DFT results

alpha′-FeCo(110) surface (9.9 Å thick) was studied in PBE, where its E_vac − EF equals 4.84 eV.